First-principles data

According to r2SCAN+rVV10, AlSb(110) [F-43m] with a CuAl(11-2) [C2/m] overlayer (remark: this method failed a lab check: work of separation) has a work of separation of 1.41 J/m². According to r2SCAN+rVV10, Cm AlGa3N4(010) [wurtzite (11-20)] on 4H SiC(11-20) has a work of separation of 4.74 J/m², a shortest distance across of 1.79 Å and an interface dipole of -1.29 eV. According to r2SCAN+rVV10, NbIr3(110) [Pm-3m] with a K(110) [Im-3m] overlayer has a work of separation of 1.31 J/m², a shortest distance across of 3.19 Å and a contact potential of -2.24 eV. At the r2SCAN with HSE06 band edges level, the CoSi2–Cd2SeTe(110) interface (remark: this method failed a lab check: a barrier's change between two contacts on one III–V crystal; this method failed a lab check: a barrier's change between two nitrides or other such compounds on Si or Ge) shows an electron barrier of -0.00218 eV and a hole barrier of 1.10 eV. At the r2SCAN+rVV10 level, Sr2Ru3O10(10-1) [C2/m] with a Pt(100) [Fm-3m] overlayer shows a work of separation of 2.33 J/m², a shortest distance across of 1.92 Å and a contact potential of 0.624 eV. According to DFT-HSE06, In2BrCl in Amm2 has a density-of-states mass of the holes in HSE06 of 0.42 mₑ, a complexity factor of the holes in HSE06 of 1.6, a hole mass in HSE06, in the lightest direction of 0.17 mₑ, a hole mass in HSE06, in the heaviest direction of 1.21 mₑ, a least vertical distance from the holes' band to the next, near its edge, in HSE06 of 1.85 eV and an assured complexity factor of the holes in HSE06 of 1.6. According to r2SCAN+rVV10, a bilayer of CuSe2Cl has a work of separation of 0.283 J/m², a shear stiffness of 21.1 GPa/nm and a gap between the layers' outermost nuclei of 2.31 Å. At the DFT-r2SCAN level, cubic BN shows a density of 3.50 g/cm³, an energy above competing phases of 59 meV/atom and a cohesive energy of 6.81 eV/atom. As measured, BN (F-43m) has a density of 3.45 g/cm³ (cubic (borazon), single crystal) and a cohesive energy of 6.7 eV per atom (zincblende). At the a learned potential, on a structure that it relaxed and DFT didn't level, infinite-layer SrCuO2 in P4/mmm, #123 (partner: Pt(111)) shows a work of adhesion to Pt(111) by a learned potential, on a structure that it relaxed and DFT didn't of 1.61 J/m², a wetting ratio with Pt(111) by a learned potential, on a structure that it relaxed and DFT didn't of 0.37 and an energy of the interface with Pt(111) by a learned potential, on a structure that it relaxed and DFT didn't of 2.12 J/m². According to r2SCAN+rVV10 with HSE06 band edges, the 2D heterostructure MoTe2/HfSe2 has an electron barrier from the lower sheet into the upper of 0.950 eV. At the DFT-r2SCAN level, Ti19Si8 in Cmmm, #65 shows a volume of 15.8 Å³ per atom. At the r2SCAN+rVV10 with HSE06 band edges level, Fm-3m Ag(110) on Pm-3m Sr3BiN(110) (remark: this method failed a lab check: a barrier's change between two metals on one substrate) shows an electron barrier of 0.440 eV.